First-principles data

| Formula | System | Theory | Remark | Result |
|---|---|---|---|---|
| interstitial H in amorphous InGaZnO4 of low density (5.53 g/cm³) | 168-atom sample no. 3 | DD-PBE0 | a learned potential made the glass; not checked against measurements | +1/-1 charge-state transition level measured downward from the CBM (each charge at its preferred site, non-hydride configurations excluded at -1) -0.36 eV; Ec − E(+1/-1), lowest-energy site for each charge state -0.09 eV |
| N_O in amorphous In-Ga-Zn-O (In:Ga:Zn = 1:4:1) | 3-fold O site, pre-defect distances 1.87/2.10 Å to Ga and 2.18 Å to In | DD-PBE0 | a learned potential made the glass; not checked against measurements, and a related check on crystals missed; one site in one model | trap depth Ec − Et (-/+) 1.39 eV; trap level Et − Ev (-/+) 2.62 eV |
| N on O's site in amorphous Ga-Zn oxide (Ga:Zn = 1:5) | at an O site originally bonded to Zn at 1.85 Å, Zn at 1.94 Å, Zn at 2.02 Å, Zn at 2.44 Å | DFT (r2SCAN) | a learned potential made the glass; not checked against measurements, and a related check on crystals missed; a single hole may be bound too weakly; one site in one model; includes a lasting rearrangement of the glass | trap depth Ec − Et (0/+) 0.82 eV; trap depth Ec − Et (-/0) 0.56 eV; trap level Et − Ev (0/+) 0.52 eV; trap level Et − Ev (-/0) 0.78 eV |
| peroxide defect formed by hole self-trapping (charge state +2) in amorphous In-Ga-Zn-O (In:Ga:Zn = 10:1:1) | averaged over VBM sites | hybrid DFT (HSE06) | a learned potential made the glass; not checked against measurements, and a related check on crystals missed | trap depth Ec − Et (0/2+) 1.14 eV; trap level Et − Ev (0/2+) 0.92 eV |
| fluorine substituting for oxygen in amorphous Ga2O3 | O site, originally CN = 3 with r(O–Ga) = 1.83, 1.90, 1.93 Å | HISS | a learned potential made the glass; not checked against measurements; one site in one model; includes a lasting rearrangement of the glass | trap depth Ec − Et (-/+) 0.36 eV |
| F_O in amorphous In-Ga-Zn-O (In:Ga:Zn = 2:1:2) | parent site O, CN = 3: Zn (1.97 Å), In (2.04 Å), In (2.09 Å) | DFT (r2SCAN) | a learned potential made the glass; not checked against measurements; one site in one model; in a larger cell the conduction band may take its electrons | trap depth Ec − Et (-/+) -1.62 eV |
| interstitial H in amorphous In-Ga oxide (In:Ga = 3:1) | 180-atom sample no. 6 | HISS | a learned potential made the glass; not checked against measurements | +1/-1 charge-state transition level measured downward from the CBM (each charge at its preferred site, non-hydride configurations excluded at -1) -0.57 eV; Ec − E(+1/-1), lowest-energy site for each charge state -0.40 eV |
| O_i defect in amorphous In-Ga oxide, cation ratio In:Ga = 1:2 | O_a–O_b peroxo species when q = 0, r(O_a–Ga) = 1.97, 1.99 Å, r(O_b–Ga) = 2.13 Å, r(O_b–In) = 2.23 Å | hybrid DFT (HSE06) | a learned potential made the glass; not checked against measurements, and a related check on crystals missed; a single hole may be bound too weakly; one site in one model | trap depth Ec − Et (-/0) 0.48 eV; trap depth Ec − Et (2-/-) 1.51 eV; trap level Et − Ev (-/0) 2.48 eV; trap level Et − Ev (2-/-) 1.45 eV |
| Cl_O in amorphous In-Ga-Zn-O (In:Ga:Zn = 4:2:3) | at an O site with original Ga–O bonds of 1.89 and 1.92 Å and In–O bonds of 2.29 and 2.30 Å | HSE06 (relaxed in HSE06) | a learned potential made the glass; not checked against measurements; one site in one model; includes a lasting rearrangement of the glass | trap depth Ec − Et (-/+) -1.09 eV |
| F_O in amorphous In-Ga-Zn-O (In:Ga:Zn = 2:3:1) | 3-fold O site, pre-defect distances 1.84/1.85 Å to Ga and 2.16 Å to In | HISS | a learned potential made the glass; not checked against measurements; one site in one model; the ion has left its site, so it's more like an interstitial near a neutral vacancy | trap depth Ec − Et (-/+) -0.31 eV |
| V_O in a-In-Ga-Zn-O (In:Ga:Zn = 1:2:1) | 171-atom supercell, sample 2 | DD-PBE0 | a learned potential made the glass; not checked against measurements; corrected for the glass's own relaxation | Ec − E(+2/0), lowest-energy site for each charge state 0.22 eV |
| interstitial H in amorphous In-Ga-Zn oxide (In:Ga:Zn = 1:3:2) | mean over samples | DD-PBE0 | a learned potential made the glass; not checked against measurements | +1/-1 charge-state transition level measured downward from the CBM (each charge at its preferred site, non-hydride configurations excluded at -1) -0.12 eV |
| N-for-O substitution in amorphous In-Zn oxide with 2 In to every 1 Zn | O site, originally CN = 3 with r(O–In) = 2.04, 2.05, 2.11 Å | HISS | a learned potential made the glass; not checked against measurements, and a related check on crystals missed; one site in one model; includes a lasting rearrangement of the glass | trap depth Ec − Et (-/+) 1.17 eV; trap level Et − Ev (-/+) 1.60 eV |
| interstitial O in amorphous Ga-Zn oxide (Ga:Zn = 2:1) | at a site where it rests at charge 0 as a peroxide ion, with O bonded to Ga at 1.89 Å, Zn at 2.10 Å, and O bonded to Ga at 1.95 Å, Zn at 2.16 Å, Zn at 2.22 Å | DD-PBE0 | a learned potential made the glass; not checked against measurements, and a related check on crystals missed; a single hole may be bound too weakly; one site in one model; includes a lasting rearrangement of the glass | trap depth Ec − Et (-/0) 1.81 eV; trap depth Ec − Et (2-/-) 2.71 eV; trap level Et − Ev (-/0) 2.84 eV; trap level Et − Ev (2-/-) 1.94 eV |
| single O2 molecule in an interstitial position in amorphous 2:1 In-Ga oxide | adjacent to a void, where the charge 0 state is a triplet O2 molecule with no metal bound to either O | hybrid DFT (HSE06) | a learned potential made the glass; not checked against measurements, and a related check on crystals missed; one site in one model | trap depth Ec − Et (-/0) 0.08 eV |
| F_O in amorphous In-Ga-Zn-O (In:Ga:Zn = 3:2:1) | at an O site originally bonded to Ga at 1.88 Å, Zn at 2.15 Å, In at 2.17 Å, Ga at 2.25 Å | hybrid DFT (HSE06) | a learned potential made the glass; not checked against measurements; one site in one model | trap depth Ec − Et (-/+) -0.41 eV |